At the r2SCAN ΔSCF on r2SCAN+rVV10 geometries level, a Ru atom (in C6H8Ru; bonded to 4 C, and to O and 3 Ru of the surface) of reacted (benzene)(1,3-cyclohexadiene)ruthenium (split into C6H8Ru (on O and Ru) and C6H6 (with no bond to the surface)) on 0.25 ML O(hcp)/Ru(0001)-(2×2) (coverage 0.99 per nm²) (remark: its lab check passed, but had no case like this; other products may be lower; less sure for a transition metal in a compound) shows a core-level Ru 3d5/2 binding energy (from the Fermi level, calibrated to one measured line) of 279.64 eV, a core-level Ru 3d5/2 binding-energy shift (relative to the substrate's own line) of -0.36 eV, an initial-state part of the Ru 3d5/2 shift (relative to the substrate's own line) of -0.63 eV and a final-state (screening) part of the Ru 3d5/2 shift (relative to the substrate's own line) of 0.27 eV.